Computed values

| compound | case | functional | remark | r(Br-H) [Å] | d(Br–Hf_surf) [Å] | height z (z = 0 at the top heavy atom of the adsorbate-free surface) [Å] |
|---|---|---|---|---|---|---|
| (001) facet of monoclinic-phase HfO2, fluorinated to 7.6 bridging F per nm² | Br atom (bonded to H, and to Hf of the surface) of intact adsorbed HBr, surface concentration Γ = 0.95 nm⁻² | r2SCAN+rVV10 | one of several forms of this termination; the surface is metastable, as it has a lower form; at best metastable, as a reacted form is lower | 1.43 | 3.03 | 1.6 |